Calculated properties

Within r2SCAN, a Ni interstitial defect in orthorhombic HfO2 (hafnium oxide) in Pca2_1 (at the lowest point of the migration energy curve) (remark: the supercell may bias an open shell's anisotropy; not checked against measurements) is found to have a P_min (q = +2, EF at VBM), lowest principal value of the elastic dipole tensor Pij (P > 0 for expansion) of 12.6 eV, an intermediate principal value of the elastic dipole tensor (positive = expansive) for charge state +2, Fermi level at the VBM of 15.1 eV and a largest elastic dipole eigenvalue at charge +2, Fermi energy at the valence-band maximum (positive if the lattice expands) of 30.1 eV.
Within r2SCAN, the B-H pair (B(C)–H(i)) in 4H-silicon carbide (charge-state-specific ground-state geometry) (remark: the pair may not be bound; not checked against measurements) is found to have a P_min (q = -2, EF at VBM), lowest principal value of the elastic dipole tensor Pij (P > 0 for expansion) of 6.5 eV, an intermediate principal value of the elastic dipole tensor (positive = expansive) for charge state -2, Fermi level at the VBM of 8.9 eV and a largest elastic dipole eigenvalue at charge -2, Fermi energy at the valence-band maximum (positive if the lattice expands) of 20.1 eV.